The reaction SiH2Cl2(g) → SiH2Cl* + Cl* (dissociative adsorption; the two halves go to the two atoms of one dimer) at whichever two nearby dimer atoms give the lowest path (bare Si and bare Si) on clean Si(001)-2×1, strained by +1.5% in its plane (2.44 nm² cell) was studied in r2SCAN+rVV10, where its zero-point correction to E_a from the adsorbed state equals 0.00 eV, its ZPE(TS) − ZPE(separated reactants) equals 0.01 eV, its zero-point vibrational energy (ZPVE) correction to the adsorption energy of the reactant before it reacts equals 0.02 eV and its zero-point vibrational energy (ZPVE) correction to the reaction energy of the product relative to the separated reactants equals 0.02 eV.

Within r2SCAN+rVV10, the etch step (*O)SiF3 + NH3(g) → *OH + SiF3(NH2)(g) (NH3 breaking the last Si-O back bond; once the site has reacted with 2 HF) on amorphous SiO2 with a surface OH concentration of 4.1 × 10¹⁴ cm⁻² (four-coordinate Si site, Si-F = 1.56/1.57/1.57 Å and Si-O = 1.60 Å in the initial state, 1.60 Å bond dissociates, 1.45 nm² periodic cell) (remark: one patch of a glass that a learned potential made; one site of one small amorphous model; the surface is metastable, as it has a lower form) is found to have a ZPE(TS) − ZPE(adsorbed reactant) of -0.08 eV, a ΔZPE (separated reactants → TS) of 0.08 eV, a zero-point vibrational energy (ZPVE) correction to the pre-reaction adsorption energy of 0.16 eV and a zero-point energy correction to the reaction energy from separated reactants to separated products of 0.01 eV.